DFT results

Within r2SCAN meta-GGA, BaZn2(BO3)2 in P212121 is found to have a ratio of bulk modulus to shear modulus of 3.12, a P-wave velocity V_P of 4.89 km/s, a transverse speed of sound of 2.32 km/s, a Debye velocity of 2.61 km/s, a θ_Debye of 333 K and a minimum lattice thermal conductivity κ_min of 0.98 W/m·K.